zircon (ZrSiO4), pair made of Al at the Si position and P at the Si position (AlSi–PSi), charge +1, spin 1/2, about Cs symmetry, nucleus: O with 1 Al at 1.81 Å and 2 Zr at 2.23 to 2.34 Å, with the most spin by DD-PBE0 on HSE06 geometries → ¹⁷O hyperfine coupling (Axx + Ayy + Azz)/3 -48.0 MHz, axial component of the ¹⁷O hyperfine tensor, (A∥ − A_iso)/2 -127 MHz, oxygen-17 quadrupole coupling constant (QCC) -14.8 MHz, N↑ − N↓ in the atom's Voronoi cell 0.861 electrons
hafnium oxide in Pca21, #29, pair made of F at the O position and an interstitial H atom (F_O–H_i), charge -1, spin 1/2, on the O site with 3 Hf at a mean 2.10 Å, about C1 symmetry, nucleus: O with 3 Hf at 2.04 to 2.14 Å and 1 H at 2.31 Å, 2.14 Å from the atom with the most spin by HSE06 (remark: this charge is never the stable one; the electron may be partly the host's own) → ¹⁷O hyperfine coupling (Axx + Ayy + Azz)/3 -15.0 MHz, axial component of the ¹⁷O hyperfine tensor, (A∥ − A_iso)/2 -5.61 MHz, oxygen-17 quadrupole coupling constant (QCC) 1.78 MHz, nuclear quadrupole coupling asymmetry η 0.03, N↑ − N↓ in the atom's Voronoi cell 0.070 electrons, Ns↑ − Ns↓ in the atom's PAW sphere 0.002 electrons
α-quartz silica in P3221, #154, Hg at the Si position (HgSi), charge +1, spin 3/2, about C1 symmetry, nucleus: O with 1 Si at 1.69 Å and 1 Hg at 1.98 Å, 2.99 Å from the atom with the most spin by r2SCAN on HSE06 geometries (remark: a lower, rearranged state exists; the ground state is unsure; in a test radical the isotropic part was over 25% off the all-electron value) → ¹⁷O hyperfine coupling (Axx + Ayy + Azz)/3 -21.8 MHz, axial component of the ¹⁷O hyperfine tensor, (A∥ − A_iso)/2 -28.9 MHz
quartz-type germanium dioxide, pair made of N at the O position and N at the O position (NO–NO), charge -1, spin 1/2, about C1 symmetry, nucleus: O with 2 Ge at 1.74 to 1.76 Å, 2.88 Å from the atom with the most spin by r2SCAN on HSE06 geometries (remark: this charge is never the stable one; in a test radical the isotropic part was over 25% off the all-electron value) → ¹⁷O hyperfine coupling (Axx + Ayy + Azz)/3 -4.83 MHz, axial component of the ¹⁷O hyperfine tensor, (A∥ − A_iso)/2 -1.18 MHz
cubic Y2O3 in Ia-3, Zr on Y's site next to a vacancy of O, charge 0, spin 1/2, on the Y site with 6 O at a mean 2.28 Å, about C1 symmetry, nucleus: O with 1 Zr at 2.14 Å and 3 Y at 2.24 to 2.30 Å, 2.14 Å from the atom with the most spin by HSE06 → ¹⁷O hyperfine coupling (Axx + Ayy + Azz)/3 -4.13 MHz, axial component of the ¹⁷O hyperfine tensor, (A∥ − A_iso)/2 -3.77 MHz, N↑ − N↓ in the atom's Voronoi cell 0.054 electrons, PAW-sphere p spin population of the atom 0.011 electrons
monoclinic gallium oxide, pair made of C at the O position and an O vacancy (CO–VO), charge -1, spin 1/2, on the O site with 3 Ga at a mean 1.91 Å and the O site with 4 Ga at a mean 2.01 Å, about Cs symmetry, nucleus: O with 4 Ga at 1.89 to 2.06 Å, 1.89 Å from the atom with the most spin by HSE06 (remark: this charge is never the stable one) → ¹⁷O hyperfine coupling (Axx + Ayy + Azz)/3 -44.8 MHz, axial component of the ¹⁷O hyperfine tensor, (A∥ − A_iso)/2 -8.68 MHz, oxygen-17 quadrupole coupling constant (QCC) -2.10 MHz, nuclear quadrupole coupling asymmetry η 0.06, N↑ − N↓ in the atom's Voronoi cell 0.053 electrons, Ns↑ − Ns↓ in the atom's PAW sphere 0.005 electrons
alpha-Al2O3 in R-3c, Pb on Al's site, charge 0, spin 1/2, about C3 symmetry, nucleus: O with 3 Al at 1.84 to 1.96 Å and 1 Pb at 2.33 Å, 2.33 Å from the atom with the most spin, mean of 3 alike by HSE06 → ¹⁷O hyperfine coupling (Axx + Ayy + Azz)/3 -23.6 MHz, axial component of the ¹⁷O hyperfine tensor, (A∥ − A_iso)/2 -7.69 MHz, oxygen-17 quadrupole coupling constant (QCC) 2.21 MHz, nuclear quadrupole coupling asymmetry η 0.87, N↑ − N↓ in the atom's Voronoi cell 0.044 electrons, Ns↑ − Ns↓ in the atom's PAW sphere 0.003 electrons
HZO in Pc, #7, Co at the Hf position (CoHf), polar orthorhombic phase, Hf and Zr in alternate (001) planes, charge -3, spin 1, about C1 symmetry, nucleus: O with 1 Zr at 2.01 Å, 1 Hf at 2.04 Å and 1 Co at 2.07 Å, 2.07 Å from the atom with the most spin by PBEsol on HSE06 geometries → ¹⁷O hyperfine coupling (Axx + Ayy + Azz)/3 -12.3 MHz, axial component of the ¹⁷O hyperfine tensor, (A∥ − A_iso)/2 -2.09 MHz, oxygen-17 quadrupole coupling constant (QCC) -1.93 MHz, N↑ − N↓ in the atom's Voronoi cell 0.024 electrons